DFT results

According to scalar-relativistic ωB97M-V, a two-atom system of uncharged La and Pb in free space (different orbitals for different spins, lowest state found) (remark: unlike r2SCAN's) has a N↑ − N↓ at 0.7 Å separation of 3.